BP, doped with 10^16.7 cm⁻³ Si, grown at 825 °C with anion share 0 and 10^0 bar of hydrogen, annealed at 600 °C was studied in r2SCAN, where its log10 p (cm^-3) equals 16.66 and its supersaturation (μ − μ_sat) equals -0.652 eV.
ordered BSe0.5S0.5 (#164) was studied in HSE, where its calculated band-gap energy equals 2.63 eV.
Tb3NbO7 (Cmcm) was studied in r²SCAN (remark: 4f moments left out), where its net magnetic moment μ equals 0.00 μB/atom.
Within r²SCAN, the (111) facet of cesium tin oxide Cs2SnO3 (#63) is found to have a surface formation energy of 0.44 J/m².
the erbium palladium silicide ErPd2Si2 (#139) was studied in r²SCAN, where its volumetric mass density equals 8.67 g cm⁻³, its energy above the convex hull of competing phases equals -66 meV/atom and its DOS at the Fermi level equals 0.43 per eV per atom.
Within HSE06, with the vacuum from r2SCAN+rVV10, the NbSe2Cl2(001) surface (#2) is found to have a HSE06 depth of the valence band maximum below the vacuum level of 5.61 eV and an E_vac − E_CBM (HSE06, most stable face) of 3.81 eV.
Ga-doped GeSi (50% Si, [Ga] = 10^17.9 cm⁻³) grown at 750 °C was studied in r2SCAN (remark: in holes, at the solubility limit), where its log10 of the maximum achievable doping in cm⁻³ equals 20.54.
Within r²SCAN, AgCuHgI4 (I-4) is found to have an average volume per atom of 36.3 Å3/atom.